At the DFT (r2SCAN) level, TlAlMo<sub>2</sub>O<sub>8</sub> (P-3m1) shows a static dielectric constant ε<sub>0</sub> of 9.3. At the DFT (r2SCAN) level, InGaSe<sub>2</sub>S (Cc) shows a static dielectric constant ε<sub>0</sub> of 10.4. At the r²SCAN+rVV10 level, ZrTaO<sub>3</sub>(BO<sub>3</sub>) (R3) shows a static dielectric constant ε<sub>0</sub> of 21.7. At the DFT (r2SCAN) level, ordered Ba<sub>0.5</sub>Ca<sub>0.5</sub>TiO<sub>3</sub> (Pmc2<sub>1</sub>) shows a static dielectric constant ε<sub>0</sub> of 133.3. According to DFT (r2SCAN), baddeleyite-type ScOF has a static dielectric constant ε<sub>0</sub> of 12.3. According to r²SCAN+D4, HgAsO<sub>3</sub> (P-31m) has a static dielectric constant ε<sub>0</sub> of 11.4. At the hybrid DFT (HSE06) level, Sc(CO<sub>3</sub>)F (Pmma) shows a static dielectric constant ε<sub>0</sub> of 8.5. At the r²SCAN+rVV10 level, Y<sub>2</sub>CI<sub>2</sub> (P-3m1) shows a static dielectric constant ε<sub>0</sub> of 27.9. At the DFT (r2SCAN) level, norbergite (Mg<sub>3</sub>SiO<sub>4</sub>F<sub>2</sub>) shows a static dielectric constant ε<sub>0</sub> of 6.3. According to r²SCAN+rVV10, FeOCl-type ZrNI has a static dielectric constant ε<sub>0</sub> of 15.6. According to r²SCAN+D4, As<sub>3</sub>PS<sub>6</sub> (P1) has a static dielectric constant ε<sub>0</sub> of 8.4. At the DFT (r2SCAN) level, CsKLiGaF6 (P4/nmm) shows a static dielectric constant ε<sub>0</sub> of 7.6.